Crystal & Symmetry & Case & Method & Remark & Result \\
\hline
alpha-quartz silica & - & complex formed by Sn replacing Si and Li at an interstitial site (Sn$_{Si}$–Li$_{i}$), charge 0, spin 1/2, about C1 symmetry, nucleus: O with 2 Si at 1.61 Å, 3.24 Å from the atom with the most spin & r2SCAN on HSE06 geometries & - & ¹⁷O quadrupolar coupling constant C$_Q$ -5.29 MHz; Voronoi spin population of the atom 0.056 electrons \\
monoclinic zirconia & No. 14 & Ru replacing Zr (Ru$_{Zr}$), charge 0, spin 1, about C1 symmetry, nucleus: Zr with 7 O at 2.05 to 2.26 Å, 3.17 Å from the atom with the most spin & PBEsol on HSE06 geometries & - & Voronoi spin population of the atom 0.005 electrons \\
zinc-blende GaAs & F-43m & interstitial Ta, charge +2, spin 3/2, about Td symmetry, nucleus: As with 4 Ga at 2.48 to 2.54 Å and 1 Ta at 2.84 Å, 2.84 Å from the atom with the most spin, mean of 6 alike & HSE06 & the isotropic part lacks core polarization; in a test radical the isotropic part was over 25% off the all-electron value & ⁷⁵As hyperfine principal component A$_1$ (ordered by increasing magnitude) -11.5 MHz; intermediate-magnitude principal value of the ⁷⁵As hyperfine tensor -17.6 MHz; ⁷⁵As hyperfine principal component A$_{zz}$ (largest in magnitude) 22.6 MHz \\
TaC & Fm-3m & free-standing 0.42 nm diameter [110] nanowire, 4 atoms per repeat, as Ta2C2, 300 K, current along the wire & RPBE on rescaled r2SCAN geometries & not checked against measurements; very sensitive to the Fermi level & ballistic conductance for a Fermi level shift of -0.2 eV 2.04 G₀; ballistic conductance for a Fermi level shift of -0.1 eV 1.21 G₀; ballistic conductance for a Fermi level shift of +0.1 eV 0.980 G₀; ballistic conductance for a Fermi level shift of +0.2 eV 0.995 G₀ \\
tetragonal ZrSiO$_4$ (zirconium silicate) & No. 141 & complex formed by La replacing Zr and La replacing Zr (La$_{Zr}$–La$_{Zr}$), q = -1, S = 1/2, approximate Cs symmetry & PBEsol on HSE06 geometries & - & integrated spin density summed over all La sites 0.03 electrons; integrated spin density summed over all O sites 0.99 electrons; integrated spin density summed over all Si sites -0.01 electrons; integrated spin density summed over all Zr sites -0.01 electrons \\
Si-doped t-Hf$_{0.25}$Zr$_{0.75}$O$_2$ (P42/nmc, 3.12% Si on cation sites) & - & zero pressure, one Zr$_{24}$Hf$_7$SiO$_{64}$ SQS & LDA & not checked against measurements & calculated band gap (counting any defect levels) 4.1 eV \\
amorphous GeSe2 & - & one H2 molecule & PBE0-D3(BJ) on r2SCAN+rVV10 geometries & not checked against measurements; a learned potential made the glass & median over 5 cells of the minimum solution energy (relative to the free gas, negative if bound) -0.16 eV \\
unmodified GaN (10$\bar{1}$0) surface & - & ordered monolayer of the amine C6H7N (R-NH2 → RNH2*, R = phenyl), molecular coverage 4.06 nm⁻², 2 per periodic cell & optB88-vdW on rev-vdW-DF2 geometries & not checked against measurements; protons moved, so the layer isn't quite the equation's product & reaction energy per molecule relative to the uncoated surface and gas-phase molecules (negative = favorable) -2.61 eV \\
Si-doped cubic SrTiO$_3$ (Pm-3m) with 12.5% of the Ti sites substituted (2.1×10²¹ cm⁻³) & - & without spin-orbit coupling, periodic arrangement of neutral dopant atoms, undoped bulk r2SCAN cell dimensions & LAK on r2SCAN geometries & not checked against measurements & conduction-band velocity normalised to the undoped value, after correction for supercell folding, at the energy to which one electron per dopant would fill the band 0.93; spectral weight retained by the unfolded CB at the energy that one electron per dopant would fill it to 89 %; Si-projected weight of the conduction band at the E$_F$ expected for one electron per dopant 0.1 %; replaced-atom character of the undoped conduction band at the energy corresponding to a filling of one electron per dopant 12 % \\
wurtzite aluminum nitride & No. 186 & Pd replacing Al (Pd$_{Al}$), M$_{tot}$ = 1 μ_B at q = +2, M$_{tot}$ = 2 μ_B at q = +1 & HISS & such barriers missed their lab check, and real ones can be far lower & classical hole-capture energy barrier from the crossing of the configuration-coordinate curves, initial charge +1 0.02 eV; Marcus barrier for valence-band hole capture by the +1 charge state 0.03 eV \\
the reaction Ta(NH3)(Cp)* → Ta(NH2)(Cp)* + H* on N-terminated ε-TaN(10-11) & - & - & harmonic transition-state theory on rev-vdW-DF2 & this method missed its lab check on barriers; the barrier may be far too high, as the path may not begin at the reactant's lowest pose & log10(k$_1$/s⁻¹), forward step, T = 200 °C 6.2; log10(k$_1$/s⁻¹), forward step, T = 300 °C 7.7; log10(k$_1$/s⁻¹), forward step, T = 400 °C 8.7; base-10 logarithm of the per-site reverse rate constant in s⁻¹ at 300 °C and unit coverages -6.0 \\
solution-phase reaction SiF$_2$(OH)(CH$_3$) + H$_2$O$_2$ → SiF$_2$(OH)(OCH$_3$) + H$_2$O (solvent: water) & - & 1 M in pure H2O, no dissociation, no explicit solvent waters & LC-ωPBE-D3(BJ)/SMD//B3LYP-D4 & checked against only a few measurements & free-energy change ΔG from reactants to products at 25 °C -313.8 kJ/mol \\
Al–Sb bond oxidation in Al(OH)$_2$(H$_2$O)-SbH$_2$ (AlSb cluster model) by aqueous H$_2$O$_2$ & - & 3 more waters included explicitly, 1 mol dm⁻³ etchant, oxidation proceeds stepwise & B3LYP-D4/C-PCM & this method missed its lab check; the metal has fewer neighbors than in many solids, so may react far more easily than its film; the metal may hold too few waters; ωB97M-V's barriers on metals are below measured ones & G(top) − G(bottom) at 25 °C for the two points that set the ωB97M-V barrier 30.7 kJ/mol \\
tetragonal MoSi$_2$ (molybdenum disilicide) & No. 139 & Rh$_{i}$ diffusion & r²SCAN & - & magnetic moment of Rh at the transition state 0 μ_B; defect relaxation volume in the saddle-point configuration 26.5 Å3; d$_{min}$(Rh-Si) at the TS 2.13 Å; d$_{min}$(Rh-Mo) at the TS 2.44 Å \\
near-interface O vacancy at SiO$_2$ on fully relaxed Si$_{0.5}$Ge$_{0.5}$(001) & - & distance from interface 1 into the amorphous SiO$_2$: 0.0 Å & HISS & one site in one model; one charge is only metastable; the same calculation in HSE06 missed its lab check & ε(0/-1) − E$_{VBM}$, Si$_{0.5}$Ge$_{0.5}$ 3.79 eV; ε(0/-2) − E$_{VBM}$, Si$_{0.5}$Ge$_{0.5}$ 2.68 eV; ε(-1/-2) − E$_{VBM}$, Si$_{0.5}$Ge$_{0.5}$ 1.56 eV \\
monoclinic hafnium oxide & No. 14 & complex formed by Mg replacing Hf and S replacing O (Mg$_{Hf}$–S$_{O}$), charge +1, spin 1/2, on the O site with 3 Hf at a mean 2.08 Å, about C1 symmetry, nucleus: O with 3 Hf at 2.06 to 2.16 Å, 2.57 Å from the atom with the most spin & DD-PBE0 on HSE06 geometries & this charge is never the stable one & isotropic hyperfine parameter a for ¹⁷O -26.5 MHz; axial component of the ¹⁷O hyperfine tensor, (A∥ − A$_{iso}$)/2 -14.5 MHz; ¹⁷O quadrupolar coupling constant C$_Q$ 1.21 MHz; Voronoi spin population of the atom 0.089 electrons \\
gas-phase ligand exchange Pt(CH3)3Cp + Si2H6 → PtH(CH3)2Cp + CH3SiH2SiH3 & - & - & PBE0-D3(BJ) on a saddle from the learned potential OrbMol-v2 & not checked against measurements; DFT didn't confirm this saddle & electronic energy of the singlet transition state relative to the separated reactants 137.2 kJ/mol \\
cubic TiRu & No. 221 & F$_{i}$ diffusion, P_HF = P_H$_2$ = 1 bar, hypothetical dilute solution with compound formation suppressed & r2SCAN+rVV10 + harmonic transition-state theory on rescaled r2SCAN geometries and vibrations & not checked against measurements & base-10 logarithm of the permeability in atoms per meter per second at 100 °C -37.1; base-10 logarithm of the permeability in atoms per meter per second at 400 °C -12.8; base-10 logarithm of the permeability in atoms per meter per second at 800 °C -1.4 \\
zinc-blende aluminum arsenide & No. 216 & complex formed by Si replacing Al and Te replacing As (Si$_{Al}$–Te$_{As}$), charge 0, C3v symmetry, local vibrational mode: the 2nd highest of 3, mostly of atoms other than the defect's Si, 2-fold degenerate, in a phonon gap & r²SCAN & its lab check passed, but had no case like this & ²⁸Si→³⁰Si isotope shift of the harmonic frequency for the defect's Si atom -0.6 cm^-1 \\
a-InGaZnO (In:Ga:Zn = 2:1:3) & - & O atom (bonded to 2 In and 1 Zn at 1.97 to 2.10 Å), quenched structure 3, no defects & LAK on r2SCAN geometries & such values missed their lab check; a learned potential made the glass & NQCC C_Q for ¹⁷O 4.05 MHz \\
Hf substituting for Si near the interface between HfO$_2$ and Si(001) & - & at 0.4 Å from interface 2 into a-HfO$_2$ (bottom Si(001) face / a-HfO$_2$), site bonded to 2 O plus 2 Si & HISS & one site in one model; shallow levels aren't counted; includes a wider rearrangement of the stack & charge state of lowest formation energy with E$_F$ at the silicon valence band edge 2 e; stable charge q with the Fermi energy at the bottom of the Si conduction band 0.00 e \\
reaction Ir(CH2CHCHCH2)(Cp)* → Ir(cyclo[CCHCHCHCH])(CH2CHCHCH2)* + H* on Ir(111) precovered with 1.9 (Cp) per nm² & - & simulation cell of 1.61 nm² in the surface plane & r2SCAN+rVV10//rev-vdW-DF2 & the same calculation in rev-vdW-DF2 missed its lab check on clean surfaces' barriers; the layer has a lower arrangement that the search missed & activation energy from the adsorbed reactant 0.24 eV \\
B at the Σ19 (331) symmetric tilt boundary about the [1$\bar{1}$0] axis in fcc Cu & - & solute concentration at the boundary of 1 atom/1.11 nm² & r²SCAN & only its sign was checked against measurements & Rice-Wang change in work of separation per solute atom, solute at its most stable site on either fracture surface (negative if embrittling) 0.92 eV; change in ideal work of separation per area, solute in its most stable free-surface site on either side 0.13 J/m2 \\
aqueous-phase scission of the silicon–oxygen bond in Si(OH)$_2$F-OSi(OH)$_3$ (a molecular model for SiO$_2$) by the HF$_2$⁻ ion & - & cluster-continuum, 1 added explicit waters, etchant at 1 M, addition–elimination via an adduct & r2SCAN-D4/SMD//B3LYP-D4 & this method missed its lab check; with so few waters the separated reactants lie too high, so the etchant seems too reactive & Gibbs free energy of association of the separated reactants into the reactant complex at 25 °C -19.6 kJ/mol; activation free energy from the separated reactants to the first transition state (Si–F bond formation) at 25 °C 8.6 kJ/mol; ΔG(INT) vs. separated reactants (adduct, 25 °C) -5.7 kJ/mol; ΔG(TS2, Si–O cleavage + H transfer) vs. separated reactants at 25 °C 18.6 kJ/mol; Gibbs free energy of the product complex relative to the separated reactants at 25 °C -26.5 kJ/mol \\